DFT results

Compound & Symmetry & Method & Result & expt. \\
\hline
orthorhombic CsHgAuS2 & Cmme & r2SCAN+rVV10 shifted to the HSE06 gap & refractive index at long wavelengths 2.40; electronic permittivity 5.74; refractive index at 589 nm 2.59; birefringence at long wavelengths 0.118; birefringence at 589 nm 0.141; onset of direct absorption at 1 per μm 2.69 eV & - \\
monoclinic Mg2CrBr6 & C2/m & r2SCAN+U+rVV10 shifted to the HSE06 gap & refractive index at long wavelengths 1.84; electronic permittivity 3.39; refractive index at 589 nm 1.88; birefringence at long wavelengths 0.050; birefringence at 589 nm 0.055; onset of direct absorption at 1 per μm 3.73 eV & - \\
MoO3 & Pm-3m & r2SCAN shifted to the HSE06 gap & refractive index at long wavelengths 3.11; electronic permittivity 9.70; refractive index at 589 nm 4.42; onset of direct absorption at 1 per μm 1.94 eV; calculated onset above band gap 1.10 eV; onset of direct absorption at 10 per μm 1.98 eV & MoO3 (Pnma): refractive index 2.3, electronic permittivity 5 (300 K, average over directions) \\
monoclinic Cr2TiO8 & C2/c & r2SCAN+rVV10 shifted to the HSE06 gap & refractive index at long wavelengths 2.18; electronic permittivity 4.75; refractive index at 589 nm 2.29; birefringence at long wavelengths 0.169; birefringence at 589 nm 0.203; Abbe number 15 & - \\
HoYAc2O6 & P21/c & r2SCAN shifted to the HSE06 gap & refractive index at long wavelengths 1.99; electronic permittivity 3.94; refractive index at 589 nm 2.02; birefringence at long wavelengths 0.031; birefringence at 589 nm 0.034; Abbe number 43 & - \\
BaLa4Cu5O12 & P4/m & r2SCAN shifted to the HSE06 gap & refractive index at long wavelengths 2.43; electronic permittivity 5.91; refractive index at 589 nm 2.64; birefringence at long wavelengths 0.206; birefringence at 589 nm 0.303; Abbe number 7.4 & - \\
LiBaSbSe3 & Pbam & r2SCAN+rVV10 shifted to the HSE06 gap & refractive index at long wavelengths 2.44; electronic permittivity 5.97; refractive index at 589 nm 2.67; birefringence at long wavelengths 0.036; birefringence at 589 nm 0.063; onset of direct absorption at 1 per μm 2.53 eV & - \\
monoclinic BeGa2I4 & Cm & r2SCAN+rVV10 shifted to the HSE06 gap & refractive index at long wavelengths 2.39; electronic permittivity 5.70; refractive index at 589 nm 2.57; birefringence at long wavelengths 0.124; birefringence at 589 nm 0.169; Abbe number 9.3 & - \\
orthorhombic Li2AgPS4 & Pmn21 & r2SCAN shifted to the HSE06 gap & refractive index at long wavelengths 2.19; electronic permittivity 4.79; refractive index at 589 nm 2.28; birefringence at long wavelengths 0.071; birefringence at 589 nm 0.095; Abbe number 18 & - \\
monoclinic ReO3Cl & P21/c & r2SCAN+rVV10 shifted to the HSE06 gap & refractive index at long wavelengths 1.99; electronic permittivity 3.97; refractive index at 589 nm 2.05; birefringence at long wavelengths 0.023; birefringence at 589 nm 0.024; Abbe number 25 & - \\
RhClF8 & P-1 & r2SCAN+rVV10 shifted to the HSE06 gap & refractive index at long wavelengths 1.85; electronic permittivity 3.44; refractive index at 589 nm 1.90; birefringence at long wavelengths 0.242; birefringence at 589 nm 0.272; onset of direct absorption at 1 per μm 2.03 eV & - \\
cubic Rb4SrU3O12 & Im-3m & r2SCAN shifted to the HSE06 gap & refractive index at long wavelengths 1.96; electronic permittivity 3.85; refractive index at 589 nm 2.02; Abbe number 23; onset of direct absorption at 1 per μm 4.13 eV; calculated onset above band gap 0.23 eV & - \\
Hf3ZrO8 & I-42m & r2SCAN shifted to the HSE06 gap & refractive index at long wavelengths 2.11; electronic permittivity 4.47; refractive index at 589 nm 2.15; birefringence at long wavelengths 0.091; birefringence at 589 nm 0.097; Abbe number 48 & - \\
monoclinic MgCrSi2O6 & P21/c & r2SCAN+U shifted to the HSE06 gap & refractive index at long wavelengths 1.69; electronic permittivity 2.86; refractive index at 589 nm 1.71; birefringence at long wavelengths 0.011; birefringence at 589 nm 0.012; Abbe number 47 & - \\
wurtzite lithium chloride & - & r2SCAN shifted to the HSE06 gap & refractive index at long wavelengths 1.58; electronic permittivity 2.49; refractive index at 589 nm 1.59; birefringence at long wavelengths 0.004; birefringence at 589 nm 0.004; Abbe number 53 & LiCl (phase not stated): electronic permittivity 2.68 (squared refractive index extrapolated from visible to infinite wavelength); LiCl (rocksalt, Fm-3m): refractive index 1.66 (single crystal) \\
monoclinic KSbPo2 & C2/c & r2SCAN+rVV10 shifted to the HSE06 gap & refractive index at long wavelengths 3.39; electronic permittivity 11.5; refractive index at 589 nm 4.28; birefringence at long wavelengths 1.089; birefringence at 589 nm 2.483; onset of direct absorption at 1 per μm 1.00 eV & - \\